Simulation summary

Crystal & Space group & System & Functional & Average distance from each atom to its closest neighbor [Å] & Film thickness (nucleus to nucleus) [Å] & Shortest interatomic distance d$_{min}$ [Å] \\
\hline
PtPdGeSi & Pmn21 & (100) surface, 5.4 Å film & GGA-PBEsol & 2.405 & 3.609 & 2.355 \\
ordered InP$_{0.6}$As$_{0.4}$ & Imm2, No. 44 & (100) slab, 4.3 Å thick film & GGA-PBE & 2.538 & 2.865 & 2.508 \\